* Mn2N (P6_3/mmc, no. 194), at 2 GPa: PBEsol+DMFT largest long-lived d-shell local moment in the paramagnetic state 0.407 Bohr magnetons, maximum short-time (τ = 0) d-shell moment 2.026 Bohr magnetons, m*/m_band 1.510
* Ta2VCN2 (Ama2, no. 40): r²SCAN e-ph coupling constant 0.392, electron mean free path at 300 K 6.252 nm
* In5PN2Sb2 (C2/m, no. 12): GGA-PBEsol θD from elastic constants 209.5 K
* Sr2CdPSb (Cmc2_1, no. 36), lattice fixed to that of Sr2CdAsSb: HSE calculated smallest valence-to-conduction band gap at the same k-point 0.951 eV
* LaRhAu2 (I4/mmm, no. 139): r²SCAN V/N 20 Å^3/atom
* CaMg3Te4 (Pm-3m, no. 221): r²SCAN V/N 28 Å^3/atom
* ordered AlP0.5As0.25Sb0.25 (Pmm2, no. 25), at 1 GPa: r²SCAN V/N 23 Å^3/atom
* ZrSc7Sb4 (I-42m, no. 121): WC density of states within about 0.4 eV of the Fermi energy 0.875 states/eV per atom